low-cristobalite SiO2(101) (single-silanol coverage: 4.9 nm⁻²), band of the antisymmetric deformation of CH3 bonded to Si (6 modes per cell) at the reacting site before the step O-SiMe3* + ZnEt2 → O-ZnEt* + SiMe3Et (earlier: SiMe3(NMe2) binds at O-H and loses NMe2 as HNMe2), 1.6 nm² cell by PBEsol (remark: not checked against measurements) => infrared intensity per cell for polarization perpendicular to the surface 11 km/mol
β-Si3N4(0001) with surface densities of 6.0 nm⁻² for NH2 and 6.0 nm⁻² for NH, band of the antisymmetric Si-Cl stretch of Cl bonded to Si (one mode per cell) at the reacting site after the step N-H* + SiHCl3 → N-SiHCl2* + HCl, 1.5 nm² cell by rev-vdW-DF2 (remark: not checked against measurements; the product may have lower forms; less sure, as it couples to atoms that were held) => infrared intensity per cell for polarization perpendicular to the surface 22 km/mol
bare buckled-dimer Ge(100)-p(2×2) surface, band of the symmetric N-C stretch of CH3 bonded to N (the higher in wavenumber of 2 such; 3 modes per cell) at the reacting site after the step Hf(NMe2)4 → Hf(NMe2)3* + NMe2*, 1.3 nm² cell by r2SCAN+rVV10 (remark: not checked against measurements; the product may have lower forms) => infrared intensity per cell for polarization perpendicular to the surface 48 km/mol
Si(110) with adsorbed H covering the rest of the surface, band of the Si-H stretch of SiH bonded to three Si (2 modes per cell) beside the reacting site before the step SiH2Cl2(g) → SiH2Cl* + Cl* (at two bonded surface atoms (bare Si and bare Ge)), 1.3 nm² cell by r2SCAN+rVV10 (remark: not checked against measurements) => infrared intensity per cell for polarization perpendicular to the surface 26 km/mol
amorphous InGaZnO4 with 6.9 OH per nm², band of the O-H stretch of OH bonded to Ga and Hf (one mode per cell) at the reacting site after the step O-H* + HfCl4 → O-HfCl3* + HCl, 1.2 nm² cell by rev-vdW-DF2 (remark: not checked against measurements; one small patch, and a learned potential made the glass; the product may have lower forms) => infrared intensity per cell for polarization perpendicular to the surface 13 km/mol
bare Ru(0001), band of the bend of CH bonded to two C and two Ru (mixed with the bend of CH bonded to two C and Ru; skeletal bend at CH bonded to two C and two Ru; the lower in wavenumber of 2 such; one mode per cell) at the reacting site before the step C5H5* → C5H4* + H* (earlier: Cp is adsorbed alone), 1.0 nm² cell by PBEsol (remark: not checked against measurements) => infrared intensity per cell for polarization perpendicular to the surface 7.9 km/mol
clean Mo(110) surface, band of the C-H stretch of CH3 bonded to C (the lower in wavenumber of 2 such; one mode per cell) at the reacting site before the step Et* → CH2=CH2* + H* (earlier: Et is adsorbed alone), 1.1 nm² cell by PBEsol (remark: not checked against measurements) => infrared intensity per cell for polarization perpendicular to the surface 3.1 km/mol
amorphous Al2O3 surface carrying 7.2 × 10¹⁴ OH/cm², band of the O-H stretch of weakly hydrogen-bonded OH bonded to Al (one mode per cell) at the reacting site after the step O-H* + HfCl4 → O-HfCl3* + HCl, 1.1 nm² cell by PBEsol (remark: not checked against measurements; one small patch, and a learned potential made the glass; other bonds also changed, which the equation doesn't show; the product may have lower forms) => infrared intensity per cell for polarization perpendicular to the surface 0.2 km/mol
bare (-111) surface of monoclinic HfO2, band of the antisymmetric Mo-Cl stretch of Cl bonded to Hf and Mo (mixed with the skeletal bend at Mo bonded to four Cl and two O; one mode per cell) at the reacting site after the step MoCl5 → MoCl4* + Cl*, 1.3 nm² cell by r2SCAN+rVV10 (remark: not checked against measurements; the product may have lower forms; less sure, as it couples to atoms that were held) => infrared intensity per cell for polarization perpendicular to the surface 0.3 km/mol